{"compound": "BaAl2Si2", "space_group": "Cmcm", "system": "r2SCAN structure, axes a < c < b", "method": "PBEsol + Boltzmann transport with a constant mean free path", "remark": "the same calculation in r2SCAN missed its lab check", "295 K Hall concentration (unsigned, from the mean Hall coefficient) [×10²² cm⁻³]": 0.813, "μH/λ at 295 K (mean free path λ in nm) [cm² V⁻¹ s⁻¹]": 1.64}
{"compound": "adlayer of iPr-dad on Co/Si-terminated CoSi(100)", "system": "1.56 nm² cell, iPr-dad: 1,4-diisopropyl-1,4-diazabutadiene", "method": "rev-vdW-DF2", "Φ(θ = 0.6 nm⁻²) [eV]": 3.91, "mean net charge per adsorbate from Bader analysis, coverage 0.6 per nm² [e]": -1.46, "Φ(θ = 1.3 nm⁻²) [eV]": 3.42, "mean net charge per adsorbate from Bader analysis, coverage 1.3 per nm² [e]": -1.50, "Φ(θ = 1.9 nm⁻²) [eV]": 3.48, "mean net charge per adsorbate from Bader analysis, coverage 1.9 per nm² [e]": -1.36}
{"compound": "aqueous half-reaction [MoCl(OH)3(H2O)2] + H⁺ + e⁻ ⇌ [MoCl(OH)2(H2O)3]", "method": "LC-ωPBE-D3(BJ)/SMD//B3LYP-D4 with no outer waters", "remark": "the same calculation in ωB97M-V/SMD missed its lab check; the method's mean absolute error on like measurements is 0.44 V", "standard potential E° vs. SHE [V]": -0.22}
{"compound": "surface of dried amorphous SiO2, with exposed Si atoms under strain and 1.4 free OH per square nanometre", "system": "C atom (bonded to 2 H and 2 C; one of 2 alike) of intact adsorbed butanal, 0.69 nm⁻² coverage", "method": "r2SCAN on r2SCAN+rVV10 geometries", "remark": "one small patch, and a learned potential made the glass; the surface is metastable, as it has a lower form; at best metastable, as a reacted form is lower", "net Bader charge of the carbon atom in the ground state [e]": 0.04, "C Bader charge (core-hole state, incl. hole charge) [e]": -1.12, "adsorbate Bader electron gain in the core-hole state (overstates charge transfer)": 0.12}
{"compound": "amorphous indium gallium zinc oxide with an atomic ratio of In:Ga:Zn = 1:1:2", "system": "O atom (bonded to 1 In and 2 Ga; 2.95 Å from the defect) at interstitial H (charge -1; as a hydroxyl; nearest metals Zn at 2.6 Å, Zn at 2.6 Å, Ga at 2.6 Å, Ga at 2.6 Å and In at 2.9 Å)", "method": "r2SCAN", "remark": "such values missed their lab check; a learned potential made the glass; metals trap two of the electrons, and in HSE06 such forms are almost never as stable as charge +1; includes a lasting rearrangement of the glass", "NQCC C_Q for ¹⁷O [MHz]": 5.17, "ηQ": 0.29}
{"compound": "the reaction Ru(cyclo[CCHCHCHCH])* → Ru* + cyclo[CCHCHCHCH]* on Al-terminated RuAl(100)", "method": "rev-vdW-DF2", "remark": "this method puts whole depositions too far uphill", "energy of reaction with all species adsorbed separately [eV]": 0.87}
{"compound": "one N atom replacing one O atom in amorphous In-Ga-Zn oxide (In:Ga:Zn atomic ratio 1:4:1)", "system": "O site originally coordinated by three Ga atoms at 1.83, 1.87 and 1.97 Å", "method": "HSE06 (relaxed in HSE06)", "remark": "a learned potential made the glass; not checked against measurements, and a related check on crystals missed; one site in one model", "effective electron correlation energy (U) [eV]": -0.08}
{"compound": "pristine C54 TiSi2(001)", "system": "Ta atom (bonded to 5 Cl, and to 2 Si and 2 Ti of the surface) of intact adsorbed TaCl5, 0.64 nm⁻² coverage", "method": "r2SCAN ΔSCF on r2SCAN+rVV10 geometries", "remark": "not checked against measurements; the thin slab distorts; the surface is metastable, as it has a lower form; at best metastable, as a reacted form is lower; less sure for a transition metal in a compound", "work-function-corrected Ta 4f7/2 binding energy shift vs. Ta with 5 bonded Cl neighbours in TaCl5 vapour (Φ of the adsorbate-free surface added) [eV]": -6.42, "initial-state Ta 4f7/2 binding energy shift (vs. Ta bound to 5 Cl in gaseous TaCl5, work function of the adsorbate-free surface added) [eV]": -3.21, "Ta 4f7/2 binding-energy shift due to final-state effects, relative to tantalum bonded to 5 chlorine atoms in gaseous TaCl5, after adding the work function of the surface without adsorbates [eV]": -3.21}
{"compound": "wurtzite ZnO with Na on 8.33% of the cation sites and Al on 8.33% of the cation sites", "system": "stress-free, one quasi-random Zn40Na4Al4O48 cell", "method": "PBEsol", "remark": "not checked against measurements", "lattice parameter a [Å]": 3.243, "c-axis lattice parameter [Å]": 5.216}
{"compound": "a-HfO2 (6.7 OH/nm²)", "system": "reaction O-[C3H9Si]* + Hf(NEtMe)4 → O-Hf(NEtMe)3* + [C3H9Si]NEtMe (Hf(NEtMe)4 = tetrakis(ethylmethylamido)hafnium) at a full inhibitor layer of (dimethylamino)trimethylsilane (bound by SiMe3(NMe2) + H* → SiC3H9* + C2H7N; 2.5 per nm²), 1.19 nm² periodic slab, gas held at 10 Pa", "method": "transition-state theory on HSE06-D3(BJ)//r2SCAN+rVV10", "remark": "not checked against measurements; one patch of a glass that a learned potential made; with estimated vibrations", "log10[k(250 °C)/s⁻¹] for the adsorbed precursor state reacting": -19.1}
{"compound": "amorphous Ga2O3", "system": "O atom (bonded to 3 Ga at 1.88 to 1.99 Å), sample 1, generated by quenching, no defect introduced", "method": "HSE06 on r2SCAN geometries", "remark": "such values missed their lab check; a learned potential made the glass", "NQCC C_Q for ¹⁷O [MHz]": -3.35}
{"compound": "missing O atom near the interface of amorphous Al2O3 with amorphous In3GaZn2O8", "system": "site with 3 In and 1 Zn neighbors in amorphous In3GaZn2O8, 5.4 Å away from interface 1, electron chemical potential at the a-In3GaZn2O8 VBM, with respect to O2 molecules", "method": "r2SCAN", "remark": "one site in one model; not converged with the cell's size; not checked against measurements", "defect formation energy in charge state 0 [eV]": 3.70}
{"compound": "C", "space_group": "Fd-3m, no. 227", "system": "triaxial tension, σ1 = σ2 = σ3", "method": "PBEsol", "negative pressure −P at an average linear strain of 12% [GPa]": 79.8, "negative pressure −P at an average linear strain of 14% [GPa]": 82.8, "negative pressure −P at an average linear strain of 16% [GPa]": 84.2, "negative pressure −P at an average linear strain of 18% [GPa]": 84.3, "negative pressure −P at an average linear strain of 20% [GPa]": 83.3, "negative pressure −P at an average linear strain of 22% [GPa]": 81.5}
{"compound": "cyclo[C(C)CHCHCHCH]_ads → cyclo[C(C)CCHCHCH]_ads + H_ads at the rhodium (211) surface", "method": "harmonic transition-state theory on RPBE//rev-vdW-DF2", "200 °C forward rate constant, log10(k/s⁻¹)": 5.1, "300 °C forward rate constant, log10(k/s⁻¹)": 6.5, "400 °C forward rate constant, log10(k/s⁻¹)": 7.5, "log₁₀(k_−1/s⁻¹), reverse step, per site with θ = 1 for each reacting adsorbate, T = 300 °C": 10.3}
{"compound": "underdense amorphous InGaZnO4 of density 5.24 g/cm³", "system": "O atom (bonded to 2 Ga and 1 Zn; 3.70 Å from the defect) at interstitial H (charge -1; as a hydroxyl; nearest metals Zn at 2.6 Å, In at 2.7 Å, In at 2.7 Å, Ga at 3.0 Å and Ga at 3.3 Å)", "method": "HSE06 on r2SCAN geometries", "remark": "such values missed their lab check; a learned potential made the glass; metals trap two of the electrons, and in HSE06 such forms are almost never as stable as charge +1; includes a lasting rearrangement of the glass", "NQCC C_Q for ¹⁷O [MHz]": 5.94}
{"compound": "diffusion of the pair of substitutional As and a vacancy on Si sites along the Σ13 (510)[001] symmetric tilt grain boundary in diamond-cubic Si", "system": "charge state 0", "method": "PBEsol", "remark": "not checked against measurements; a lower path may exist", "energy barrier to migration along [1-50] [eV]": 2.20, "migration barrier along the easiest direction, referenced to bulk [eV]": 1.23, "migration barrier in the easiest direction minus the bulk's, plus the segregation energy [eV]": 0.06}